DFT results

B4 ZnO
functional: GW (G0W0@PBEsol)
theoretical smallest direct gap: 2.030 eV
experiment: band gap = 3.3 eV (adamantine, 300 K)

YScGaN3 (Imm2, No. 44), -1.5% biaxial strain parallel to (001)
functional: PBEsol
theoretical smallest direct gap: 1.370 eV